Computed values

Bi₂S₂Te [R3m, #160], bismuth-site antimony (next to 3 S and 3 Te), 1/14 substitution by DD-r2SCANH => computed largest gap near EF 1.172 eV, computed energy separation between the highest filled and lowest empty states 1.172 eV
double perovskite strontium aluminum tantalate by SOGGA11 => computed largest gap near EF 3.883 eV, computed energy separation between the highest filled and lowest empty states 3.883 eV